We ran r2SCAN on Mg3InSn2 (Cmmm) and found that its worst-axis ρ0λ is 10.8 ×10⁻¹⁶ Ω m².
When SrLaAu2 (P4/mmm) is calculated with r2SCAN, the wavelength of the reflectance dip is 430 nm and the dip reflectance is 18 %.
When ZnMn(CO3)2 (R-3) is calculated with r2SCAN+U shifted to the HSE06 gap, the direct-transition absorption onset at α = 1 × 10⁴ cm⁻¹ is 5.51 eV, the calculated excess of the optical onset over the energy gap is 0.35 eV, the direct-transition absorption onset at α = 10 × 10⁴ cm⁻¹ is 6.10 eV, the direct contribution to the absorption coefficient at 589 nm is 0.00 per μm and the photovoltaic efficiency limit of a 0.5 μm film from direct optical transitions is 0.0 %.
We ran HSE06 on CaSbO2Cl (Cmcm) and found that its calculated band-gap energy is 4.38 eV.
We ran r2SCAN on the 193Ir Mössbauer spectrum of IrPd3Al4 (P4/mmm) and found that its chemical isomer shift of Ir relative to iridium metal is -0.34 mm/s.
When the 119Sn Mössbauer spectrum of RbMgSn (C2/m) is calculated with r2SCAN, the Sn isomer shift δ (vs. CaSnO3 or SnO2) is 2.05 mm/s, the quadrupole splitting ΔEQ of Sn is -2.09 mm/s, the Vzz(Sn) is 25.2 ×10²¹ V/m² and the EFG asymmetry parameter η at the Sn site is 0.06.
We ran r2SCAN on CsS2AtO8 (C2/m) and found that its electron density-of-states effective mass is 2.2 m_e, its conduction-band effective DOS at 300 K is 8e+19 cm^-3, its gap to the next-higher conduction band is 0.60 eV, its effective mass (holes) is 8.0 m_e, its hole density-of-states effective mass is 11 m_e and its effective density of states in the valence band at 300 K is 9.5e+20 cm^-3.
We ran r2SCAN on delta-Cu7In3 and found that its C44 is 47.1 GPa, its C55 is 41.2 GPa, its C66 is 52.2 GPa, its C14 is -3.0 GPa, its C15 is 0.0 GPa and its C16 is 6.4 GPa.
When C26H28Cl2N4O2RuS2 (C2) is calculated with r2SCAN+rVV10, the ΔEf is -0.10 eV atom⁻¹.
We ran r2SCAN on Zr6Au5In (Immm) and found that its ΔEf is -0.51 eV atom⁻¹.
When Sr2In3Ga5 (P-4m2) is calculated with r2SCAN, the N(EF) is 0.22 per eV per atom.
We ran r2SCAN+rVV10 on C13H10Cl2N2O (C2/c) and found that its ΔE_hull is 278 meV/atom, its cohesive energy is 5.09 eV atom⁻¹ and its density is 1.59 g/cm^3.
We ran r2SCAN+U on LiInUCl6 (P-31c) and found that its net spin moment is 0.22 μB per atom.
We ran r2SCAN+U on AgMgPuCl6 (P-31c) and found that its Mg–Cl nearest-neighbor distance is 2.52 Å, its Pu–Cl nearest-neighbor distance is 2.74 Å and its Ag–Cl nearest-neighbor distance is 2.79 Å.
When Cs2KSnF8 (P2/m) is calculated with r2SCAN, the magnitude of the K quadrupole coupling constant is 4.53 MHz, the position of the highest-frequency peak in the potassium NQR spectrum is 2.53 MHz, the Vzz(Sn) is 6.24 ×10²¹ V/m² and the EFG asymmetry parameter η at the Sn site is 0.64.
When Hf2Si (I4/mcm) is calculated with r2SCAN, the number of 5d electrons per hafnium atom in filled states is 3.1, the band center ε_5d − EF of occupied Hf states is -1.71 eV, the number of 3p electrons per silicon atom in filled states is 3.0 and the band center ε_3p − EF of occupied Si states is -3.31 eV.